Calculated properties

Q: What does r2SCAN+rVV10 give for CdZn4S5 [#160]?
A: The heat of formation is -0.92 eV/atom.

Q: What does r2SCAN meta-GGA give for a (100) slab of Er3Zn7Ga4 [#12]?
A: The specific surface energy is 1.34 J/m².